Calculated properties

CaMgC4 (Cm), (010) surface, 5.5 Å film
functional: PBEsol+D3
computed direct gap Eg,dir: 2.444 eV